Computed values

According to r²SCAN with HSE06 band edges, Cl on O's site in cubic SrTiO3 (Pm-3m) (in the growth that favours it most) (remark: further charges may be stable; The perfect crystal gains by a distortion that a defect or a carrier set off in another calculation, so it is probably unstable at 0 K, and these numbers are for the undistorted form) has a formation energy with the Fermi level at midgap of 0.86 eV.
According to r²SCAN+rVV10 with HSE06 band edges, Hf on Zn's site in ZnTe (F-43m) has a (1-/2-) level's depth below the conduction band minimum of 0.16 eV.
According to r2SCAN, Sc0.9Sr0.1O1.45 deposited on Si (remark: a learned potential made the glass; this method failed its lab check) has a dielectric film density of 3.745 g/cm³ and an insulator's high-frequency relative permittivity ε∞ of 4.057.
According to r2SCAN, Sr2CoAuN (P4/mmm) has an EFG tensor eigenvalue Vzz for Co of 1.49 ×10²¹ V/m².
At the r²SCAN+rVV10 shifted to the HSE06 gap level, Pr5C2Br8 (P-1) (remark: 4f levels left out) shows an α_direct at λ = 589 nm of 15 per μm.
At the r²SCAN with HSE06 band edges level, a substitutional niobium impurity at the zirconium site (Nb_Zr) in orthorhombic strontium zirconium oxide Sr2ZrO4 (Pbam) (optimal growth conditions for forming the defect) shows a formation energy at the VBM for charge state +1 of -3.54 eV, a formation energy at the VBM for charge state 0 of 0.51 eV and a formation energy at the VBM for charge state -1 of 5.43 eV.
According to HSE06 + SOC, positive charge carriers (holes) in cubic intermetallic TiFeCoAl (F-43m) has a thermoelectric power (TEP) at 900 K with doping of 1e+18 per cubic centimetre of 703 uV/K, a thermoelectric power (TEP) at 900 K with doping of 1e+19 per cubic centimetre of 511 uV/K, a thermoelectric power (TEP) at 900 K with doping of 1e+20 per cubic centimetre of 317 uV/K and a thermoelectric power (TEP) at 900 K with doping of 1e+21 per cubic centimetre of 152 uV/K.
According to r²SCAN+U, orthorhombic silver nickel cobalt fluoride Ag2NiCoF7 (Imma) has an absolute value of the nuclear quadrupole coupling constant of cobalt of 179 MHz and a frequency of the uppermost Co NQR line of 35.5 MHz.
At the r²SCAN + SOC level, rhombohedral intermetallic Sc2Ru3Zn (R-3m) shows a m_orb(Ru) for M ∥ c of 0.027 μB and an orbital magnetic moment of ruthenium with spins along the a axis of 0.033 μB.
At the r²SCAN+rVV10 level, Fd-3m C(110) on Fm-3m Rb2SnCl6(110) shows a work per unit area to separate the interface into two free surfaces of 0.17 J m⁻² and an interfacial dipole of 0.03 eV.
According to r2SCAN, Ru2Pt (I4/mmm) has an EFG tensor eigenvalue Vzz for Ru of -0.25 ×10²¹ V/m², an absolute value of the nuclear quadrupole coupling constant of ruthenium of 2.77 MHz, a frequency of the uppermost Ru NQR line of 0.831 MHz, an EFG tensor eigenvalue Vzz for Pt of 6.63 ×10²¹ V/m² and an asymmetry parameter η of the Pt EFG tensor of 0.00.
According to HSE06, orthorhombic lanthanum tantalum nitride La3TaN4 (Pmn21) has a calculated direct gap Eg^dir of 0.51 eV and a calculated Eg (with SOC) of 0.30 eV.
According to HSE06 + SOC, electrons in ZrAs2 (Pnma) has a thermoelectric power (TEP) at 600 K with doping of 1e+19 per cubic centimetre of -8 uV/K.
According to HSE06, a substitutional tungsten impurity at the antimony site (W_Sb) in double perovskite Ba2ScSbO6 has a (2-/3-) level relative to the valence band maximum of 5.33 eV and a (2-/3-) level's depth below the conduction band minimum of 0.02 eV.
At the r²SCAN+rVV10 level, a film of monoclinic Ni3Sn4(100) on TiO2(112) [I41/amd] (remark: this method failed a lab check: work of separation) shows a work per unit area to separate the interface into two free surfaces of 0.81 J m⁻².
According to r²SCAN+rVV10 shifted to the HSE06 gap, monoclinic FrAt2 (C2/m) has an α_direct at λ = 589 nm of 30 per μm.
According to r²SCAN + SOC, tetragonal zirconium cobalt nickel silicide Zr2CoNi3Si4 (P-4m2) has an anisotropy constant K of -0.043 MJ/m³ and an E_MCA of -0.036 meV per magnetic atom.
At the r²SCAN+U+rVV10 level, rhombohedral cesium mercury manganese bromide Cs3HgMn2Br9 (R3m) shows an EFG tensor eigenvalue Vzz for Hg of -1.78 ×10²¹ V/m², an asymmetry parameter η of the Hg EFG tensor of 0.06, an absolute value of the nuclear quadrupole coupling constant of mercury of 16.6 MHz and a frequency of the uppermost Hg NQR line of 8.33 MHz.
According to r²SCAN+rVV10, a film of monoclinic Ni3Sn4(100) on tetragonal CaMoO4(101) (remark: this method failed a lab check: work of separation) has a work per unit area to separate the interface into two free surfaces of 0.54 J m⁻².
According to r²SCAN + SOC, CB electrons in rhombohedral bismuth indium sulfide Bi3InS6 (R3m) (remark: The undoped crystal's own electrons and holes change the coefficient by 10 μV/K or more up to 10¹⁹ per cm³ at 900 K, and the second set's often at heavier doping and lower temperature too. Those values hang on the gap, and on giving electrons and holes the same relaxation time. r2SCAN usually makes a gap too narrow. HSE06 gives these bands a gap of 0.81 eV) has a highest power factor normalised by the relaxation time at 300 K of 2.8 ×10¹⁰ W/(m K² s), a highest power factor normalised by the relaxation time at 600 K of 5.5 ×10¹⁰ W/(m K² s) and a highest power factor normalised by the relaxation time at 900 K of 9.0 ×10¹⁰ W/(m K² s).
According to r²SCAN + SOC, rhombohedral manganese rhodium telluride Mn3RhTe8 (R-3m) has a m_orb(Mn) for M ∥ c of 0.058 μB and an orbital magnetic moment of manganese with spins along the a axis of 0.056 μB.
According to r²SCAN+rVV10 with HSE06 band edges, Sc on Sr's site in Sr3ScP3 (P21/c) (site 4e at 0.31 0.74 0.79, in the growth that favours it most) (remark: further charges may be stable) has a formation energy at the VBM for charge state -1 of 3.40 eV.
At the r²SCAN+rVV10 level, La4SnTe3 (I4/mmm) shows an energy of the lowest plasmon mode of 10.65 eV and a hyperbolic spectral bandwidth Δ(ħω) of 0.00 eV.
At the r²SCAN with HSE06 band edges level, Nb in contact with InGaP2(001) (remark: this method failed a lab check: a barrier's change between two contacts on one III–V crystal; this method failed a lab check: a barrier's change between two nitrides or other such compounds on Si or Ge) shows an Ec − EF at the interface of 0.85 eV and an EF − Ev at the interface of 0.88 eV.
At the r²SCAN with HSE06 band edges level, a substitutional sulfur impurity at the oxygen site (S_O) in NiAs-type BaO (optimal growth conditions for forming the defect) shows a formation energy with the Fermi level at midgap of 1.34 eV.
According to r²SCAN + SOC, tetragonal scandium cobalt germanide ScCoGe (P4/nmm) has a m_orb(Co) for M ∥ c of 0.056 μB and an orbital magnetic moment of cobalt with spins along the a axis of 0.048 μB.
At the r2SCAN level, the 197Au Mössbauer spectrum of CsAu (Cmcm) shows a quadrupole splitting (QS) at the Au site of 2.13 mm/s, an EFG tensor eigenvalue Vzz for Au of 18.8 ×10²¹ V/m² and an asymmetry parameter η of the Au EFG tensor of 0.65.
According to r²SCAN + SOC, rhombohedral intermetallic Ti2Cr3Mn (R-3m) has an anisotropy constant K of -0.030 MJ/m³ and an E_MCA of -0.015 meV per magnetic atom.
At the r2SCAN level, monoclinic intermetallic Mn2Al5 (C2/m) shows a Weiss constant θ of 531 K.
At the r²SCAN + SOC level, Ta3AlC2 MAX phase (remark: The undoped crystal's own electrons and holes change the coefficient by 10 μV/K or more up to 10²⁰ per cm³ at 300 K, up to 10²¹ at 600 K and up to 10²¹ at 900 K, and the second set's often at heavier doping and lower temperature too. Those values, of which some even have their sign reversed, hang on the overlap, and on giving electrons and holes the same relaxation time. r2SCAN can close a real gap. HSE06 gives these bands no gap) shows an intrinsic Seebeck coefficient at 300 K with DOS scattering of -5 uV/K and an intrinsic Seebeck coefficient at 900 K with DOS scattering of -8 uV/K.
According to r2SCAN, tetragonal calcium gold germanide CaAu2Ge2 (I4/mmm) has an absolute value of the nuclear quadrupole coupling constant of gold of 341 MHz and a frequency of the uppermost Au NQR line of 170 MHz.
At the r2SCAN level, Ca3N2 (Ia-3) (at 600 K) shows a frequency at 50% cumulative lattice thermal conductivity of 56 cm-1.